When GaGe$_{3}$N$_{5}$ (Pnma, orthorhombic) is calculated with DFT-r2SCAN, the theoretical band gap is 1.93 eV.
When TaWS$_{4}$ (tantalum tungsten sulfide) (Pmma, orthorhombic) (spin-paired calculation) is calculated with r2SCAN+rVV10, the formation energy is -1.05 eV/atom.